DFT results

Q: What does r2SCAN+SOC give for tetragonal TiVW₆ (P4/mmm) (remark: doubtful: the average over energy may be far from the value at the Fermi level itself, and can even change the other way)?
A: The density of states within about 0.2 eV of the Fermi level is 0.567 states/eV per atom.

Q: What does MS2 give for cubic ZrPdAuSn (F-43m) (constrained to the ZrPdCuSn lattice)?
A: The density of states within about 0.2 eV of the Fermi level is 0.325 states/eV per atom.

Q: What does BEEF-vdW give for LuRhAu2 (P4/mmm) (on the lattice of ScRhAu2)?
A: The density of states within about 0.2 eV of the Fermi level is 0.138 states/eV per atom.

Task: estimate the PBEsol result for Mg3GeN (Pm-3m).
Answer: density of states within about 0.2 eV of the Fermi level 0.560 states/eV per atom, shear modulus (Hill average) 43.83 GPa, Young's modulus (Hill average) 112.1 GPa, elastic constant C11 117.3 GPa, elastic constant C12 67.96 GPa and elastic constant C44 64.40 GPa